| Formula | Case | Method | Remark | Substitutional-solute segregation energy to the NiAl fracture surface from bulk NiAl (negative for favorable segregation) [eV] |
|---|---|---|---|---|
| S substituting for Al at the coincidence interface of NiAl(110) with Ta-terminated WC-type TaN(0001) | area per solute 1.51 nm², supercell with 13:20 surface cells, rotation angle 16.1°, in-plane strains in TaN of 1.5% and -0.6% | r2SCAN meta-GGA | not checked against measurements; an idealized interface, with no sites tried inside the TaN; the host has moments that may be an artifact; the conductor would break within itself first | -2.15 |
| Si substituting for Al at the coincidence interface of NiAl(110) with bcc Ta(110) | 0.70 nm² of interface per solute atom, supercell with 2:3 surface cells, rotation angle 0°, in-plane strains in Ta of 0.1% and 0.1% | r2SCAN meta-GGA | not checked against measurements; an idealized interface, with no sites tried inside the Ta; the conductor would break within itself first | -0.28 |